1. AgPd₂Sc₃ (space group P4/mmm): TM calculated band gap 0.00 eV
2. InTa₂Se₂S₂ (space group Imm2): PET-OMAD-S (machine-learned potential) volume 21.9 Å³/atom
3. AlPtSc (space group Pnma), neutral scandium-on-platinum antisite defect, 24-atom cell, from the pure elements: AM05 (remark: doubtful: it includes the strain energy of another functional's geometry) formation energy 3.99 eV
4. In₃Ni₂ (space group P3̄m1), titanium substitutional on nickel, 1 in 12: PBEsol density of states within about 0.4 eV of the Fermi level 0.430 states/eV per atom
5. Ni₃V(001) (space group Pmmn), 8.7 Å film: HSE06 work function 4.88 eV
6. AgSn2Bi (space group P21/m), (010) surface, 13.0 Å film: PET-OMAD-S (machine-learned potential) surface energy 0.52 J/m2
7. LaKGeSe₄ (space group P2₁), neutral lanthanum vacancy, 28-atom cell: HSE06 calculated widest gap near the Fermi level 2.226 eV, calculated gap between filled and empty levels 0.000 eV
8. La3Co (space group Pnma): PBEsol formation energy -0.09 eV/atom
9. GaAlRu₈TaZr₅ (space group P2/m): MGGAC density of states within about 0.4 eV of the Fermi level 0.255 states/eV per atom
10. Ta3Ti2VC6 (space group P-1), Nb substituting for Ta (site 2 of 2), 1 in 6: SCAN+rVV10 (remark: doubtful: it includes the strain energy of another functional's geometry) substitution energy 0.03 eV
11. Hg₃Se₂Te(010) (space group Cc), 20.0 Å film: HSE06 ionization potential 5.46 eV
12. Ag₂Y₃Si₄ (space group C2/m), neutral native silicon interstitial, 27-atom cell, from the pure elements: PET-OMAD-S (machine-learned potential) formation energy 1.28 eV
13. RhCo2Al4 (space group R-3m): PET-OMat-S (machine-learned potential) elastic constant C44 71.99 GPa, Poisson's ratio (Hill average) 0.267, longitudinal speed of sound in a polycrystal 6.585 km/s, transverse speed of sound in a polycrystal 3.713 km/s, elastic Debye temperature 514.7 K
14. Ru₂USi₂ (space group C2/m): HSE06 density of states within about 0.4 eV of the Fermi level 0.406 states/eV per atom, largest spin moment on one atom 2.108 μB [expt.: Ru2USi2 (I4/mmm): ordered moment 0.03 μB (for U, approximate saturation moment)]
15. La12In3Al (space group P4/mmm), neutral La vacancy (site 5 of 5), 32-atom cell: PBEsol density of states within about 0.4 eV of the Fermi level 1.237 states/eV per atom
16. GaSb, film, in (100) orientation,, about 14 Å thick, with P for the outermost Sb: vdW-DF-C09 (remark: doubtful) work function 4.40 eV
17. scheelite-type MoCaO₄, lutetium substitutional on molybdenum, 25% Lu: mBJ net spin moment of the cell 3 μB, largest spin moment on one atom 0.755 μB
18. Fe₃Se₄ (space group R3̄), sulfur substitutional on selenium (4-fold site), 1 in 16: HSE06 net spin moment of the cell 28 μB, largest spin moment on one atom 2.777 μB
19. W₃TaS₂Se₆ (space group P6̄m2), arsenic substitutional on selenium (site 1 of 3), 1 in 18: r²SCAN (remark: doubtful: it includes the strain energy of another functional's geometry) substitution energy 1.74 eV
20. Mn₃Ta₂Ge (space group P6₃/mmc), neutral tantalum vacancy, 36-atom cell, from the pure elements: HSE06 (remark: doubtful: it includes the strain energy of another functional's geometry) formation energy 3.34 eV
21. Ta8Nb2C5 (space group P-1), neutral Ta vacancy (site 2 of 4), 30-atom cell: BEEF-vdW density of states within about 0.4 eV of the Fermi level 0.444 states/eV per atom
22. La₃SeS₂ (space group P3̄m1), neutral lanthanum vacancy (next to 6 S), 24-atom cell, from the pure elements: r²SCAN (remark: doubtful) formation energy 2.40 eV
23. ZnLu₂O₄ (space group C2/m), neutral oxygen vacancy (site 2 of 4), 28-atom cell: r2SCAN+D3(BJ) calculated widest gap near the Fermi level 2.118 eV, calculated gap between filled and empty levels 2.118 eV
24. RhCoAl2 (space group Fm-3m), (110) surface, 12.3 Å film: r²SCAN calculated band gap 0.00 eV